Calculated properties

When In₃GaSe₃S [P3m1, no. 156] ((0001) plane strained biaxially by -0.75%) is calculated with revPBE+D3(BJ), the calculated smallest direct gap is 0.690 eV.
When PbGe₂SiTe₅ [Cm, no. 8] is calculated with PBE0@PBE (remark: doubtful: the step to a band edge, which was taken from another method's bands, may not hold here), the calculated smallest direct gap is 1.048 eV.